At the PBEsol level, cubic platinum dinitride [#205] (biaxial ε∥ = -0.8%, (001) plane) shows an average volume per atom of 9.1 Å³/atom.